Calculated properties

formula & functional & remark & distance to the nearest B atom (at its lowest site) [Å] & height above the clean surface's outermost atom (at its lowest site) [Å] & Bader charge (at its lowest site) [e] & magnitude of its Hirshfeld spin moment (at its lowest site) [μB] \\
\hline
single Ir adatom on monolayer h-BN under 1.5% of biaxial tension & r2SCAN+rVV10 & functionals disagree on its spin & 2.39 & 1.89 & -0.05 & 2.59 \\